With r2SCAN meta-GGA, we obtain for In2Ga3BSb6 in #25 a lowest optical phonon at the zone centre (negative if imaginary) of 32.75 cm⁻¹.
Calculations on HfV4 in #12 with MACE-MPA-0 (machine-learned potential) (remark: doubtful: it relaxed to a cell whose proportions differ from the given one's by over 8%) yield a lowest optical phonon at the zone centre (negative if imaginary) of 85.31 cm⁻¹.
Calculations on Cs2Cd2SSe2 in C2/m (-1% biaxial strain in the (100) plane) with r2SCAN meta-GGA yield a lowest optical phonon at the zone centre (negative if imaginary) of 31.28 cm⁻¹.
Calculations on RhPd in I41/amd with DFT (PBEsol) yield a lowest optical phonon at the zone centre (negative if imaginary) of 158.4 cm⁻¹.
With DFT (PBEsol), we obtain for BaHfN2 in #129 a lowest optical phonon at the zone centre (negative if imaginary) of 66.21 cm⁻¹, a mean lattice thermal conductivity at 300 K of 5.660 W/(m K), a lattice thermal conductivity across the c axis at 300 K of 6.511 W/(m K), a lattice thermal conductivity along the c axis at 300 K of 3.957 W/(m K) and a mean lattice thermal conductivity at 300 K with a single isotope of each element of 5.679 W/(m K).
Calculations on KNa2P in #225 with DFT (PBEsol) yield a lowest optical phonon at the zone centre (negative if imaginary) of 125.6 cm⁻¹ and a birefringence (extraordinary less ordinary index) of 0.000.
With PET-OMAD-S (machine-learned potential), we obtain for Mg2Zn3Al in #166 (-0.8% biaxial strain in the (0001) plane) a lowest optical phonon at the zone centre (negative if imaginary) of 64.91 cm⁻¹.
Calculations on BeMg4S4Te in R3m with HSE06 hybrid DFT yield a lowest optical phonon at the zone centre (negative if imaginary) of 31.73 cm⁻¹.
With DFT (PBEsol), we obtain for GaAsTe2 in #166 a lowest optical phonon at the zone centre (negative if imaginary) of -60.24 cm⁻¹, a reflectance at 589 nm of 83.03 %, a refractive index at 589 nm of 2.139, an extinction coefficient at 589 nm of 6.370, a refractive index at 193 nm of 1.722 and an extinction coefficient at 193 nm of 2.020.
Calculations on NBrCl in P-1 with rVV10 yield a lowest optical phonon at the zone centre (negative if imaginary) of 39.96 cm⁻¹.
With PET-MAD-S 1.6 (machine-learned potential), we obtain for IrPdCuGa in #216 (-1% biaxial strain in the (001) plane) a lowest optical phonon at the zone centre (negative if imaginary) of 142.3 cm⁻¹.
Calculations on NaLi2YP2 in #164 with PET-OMat-S+D3(BJ) (machine-learned potential) yield a lowest optical phonon at the zone centre (negative if imaginary) of 145.7 cm⁻¹.